Calculated properties

According to r2SCAN with HSE06 band edges, InP(110) covered by Sn (remark: this method failed a lab check: a barrier's change between two contacts on one III–V crystal; this method failed a lab check: a barrier's change between two nitrides or other such compounds on Si or Ge) has a Schottky barrier to the conduction band of 0.324 eV and a Schottky barrier to the valence band of 1.01 eV. As measured, Sn on InP has a Schottky barrier for electrons of 0.35 eV (single crystal, (110) face, n-type, clean UHV-cleaved surface, I-V). According to r2SCAN+rVV10 with HSE06 band edges, cubic Cs₂PtCl₆ (111) contacted by face-centered cubic Au (111), lattice match 2 (remark: this method failed a lab check: a barrier's change between two metals on one substrate) has a Schottky barrier to the conduction band of 0.568 eV and a Schottky barrier to the valence band of 2.59 eV. At the r2SCAN+rVV10 with HSE06 band edges level, a L10 NbIr(101) contact to spinel Mg<sub>2</sub>GeO<sub>4</sub>(111) (remark: this method failed a lab check: a barrier's change between two metals on one substrate) shows a Schottky barrier to the conduction band of 0.277 eV and a Schottky barrier to the valence band of 4.97 eV. At the r2SCAN with HSE06 band edges level, ZnS(001) covered by Ga (remark: this method failed a lab check: a barrier's change between two contacts on one III–V crystal; this method failed a lab check: a barrier's change between two nitrides or other such compounds on Si or Ge) shows a Schottky barrier to the conduction band of 1.12 eV and a Schottky barrier to the valence band of 2.24 eV. At the r2SCAN+rVV10 with HSE06 band edges level, P63/mmc Co(0001) on Fd-3m Si(111) (remark: this method failed a lab check: a barrier's change between two metals on one substrate) shows a Schottky barrier to the conduction band of 0.450 eV and a Schottky barrier to the valence band of 0.666 eV. As measured, Co on Si has a Schottky barrier for electrons of 0.64 eV (300 K, n-type). According to r2SCAN+rVV10 with HSE06 band edges, a fcc Cu(100) contact to pyrochlore Gd<sub>2</sub>Ti<sub>2</sub>O<sub>7</sub>(100) (remark: this method failed a lab check: a barrier's change between two metals on one substrate; 4f levels left out) has a Schottky barrier to the conduction band of 1.37 eV and a Schottky barrier to the valence band of 3.12 eV. According to r2SCAN+rVV10 with HSE06 band edges, a hexagonal Ru(10-10) contact to tetragonal ZnCN<sub>2</sub>(100) (remark: this method failed a lab check: a barrier's change between two metals on one substrate) has a Schottky barrier to the conduction band of 1.99 eV and a Schottky barrier to the valence band of 2.93 eV. At the r2SCAN+rVV10 with HSE06 band edges level, ML ZrSe<sub>3</sub> on a Ni(100) electrode (remark: the sheet didn't stay whole; this method failed a lab check: a barrier's change between two contacts, against spectra) shows a Schottky barrier to the conduction band of 0.155 eV and a Schottky barrier to the valence band of 1.07 eV.